Simulation summary

We ran HSE06@PBE on ordered MoS0.75Se1.25 (No. 156) (ordered P3m1 structure with 30% unlike-atom pairs) and found that its computed lowest direct band-gap energy E_dir is 1.756 eV.
We ran SevenNet-0 (machine-learned potential) on CrFeZnIn (No. 99) and found that its softest optical mode frequency at q = 0 (negative if unstable) is 87.04 cm^-1.
When VWCN (No. 156) is calculated with DFT-PBE, the density of states N(E) averaged over approximately EF ± 0.2 eV is 0.203 states/eV per atom and the ⟨vF⟩ is 2.747 10⁵ m/s.
We ran DFT-PBEsol on GaAlAs2 (P3m1) and found that its cell volume per atom is 23 Å3/atom.
When ordered BaZr0.5Ti0.5O3 (No. 123) (+1% strain applied along the [001] axis) is calculated with DFT-r2SCAN, the cell volume per atom is 14 Å3/atom.
We ran DFT-PBEsol on Ni2InSb (No. 31) and found that its cell volume per atom is 16 Å3/atom.
In the lab, KBr (Fm-3m) shows an electron mass of 0.71 m_e (rock salt, polaron mass). When NaCl-type KBr is calculated with DFT (LDA), the average electron effective mass is 0.37 m₀.
We ran rev-vdW-DF2 on GeH (P-3m1) and found that its bulk modulus B is 21 GPa.
When Y2Sc2GaN5 (No. 8) is calculated with LAK, the average electron effective mass is 0.37 m₀.
When ordered Zr0.5Ti0.5N (No. 12) is calculated with DFT-PBEsol, the density of states N(E) averaged over approximately EF ± 0.4 eV is 0.398 states/eV per atom.
We ran DFT (LDA) on MoReS3Te (No. 156) ((0001) in-plane biaxial strain of -1.5%) and found that its density of states N(E) averaged over approximately EF ± 0.2 eV is 0.294 states/eV per atom.
We ran PET-OMat-S (machine-learned potential) on PbGe15 (No. 156) and found that its cell volume per atom is 25 Å3/atom.